We ran a search for hops corrected in HSE06 (with a learned potential, which alone relaxed some or all structures) on CaF$_2$ [Fm$\bar{3}$m] (ion: F, by: vacancy, directions: 1) and found that its V_F hopping barrier E$_{mig}$ for the easiest percolating pathway at the HSE06 level is 0.26 eV.